{"compound": "Ti₄CuInC₂", "space_group": "P6̄m2", "method": "r2SCAN", "reflectance (450 nm) [%]": 46, "reflectance (550 nm) [%]": 46, "reflectance (633 nm) [%]": 44, "reflectance (650 nm) [%]": 44}
{"compound": "ScNi₃", "space_group": "Pm3̄m", "method": "r2SCAN", "reflectance (450 nm) [%]": 58, "reflectance (550 nm) [%]": 61, "reflectance (633 nm) [%]": 63, "reflectance (650 nm) [%]": 63}
{"compound": "TiCo₂Ga₅", "space_group": "I4/mmm", "method": "r2SCAN", "reflectance (450 nm) [%]": 50, "reflectance (550 nm) [%]": 56, "reflectance (633 nm) [%]": 55, "reflectance (650 nm) [%]": 54}
{"compound": "LaMgPd₂Ge₂", "space_group": "P3̄m1", "method": "r2SCAN", "reflectance (450 nm) [%]": 37, "reflectance (550 nm) [%]": 36, "reflectance (633 nm) [%]": 41, "reflectance (650 nm) [%]": 46}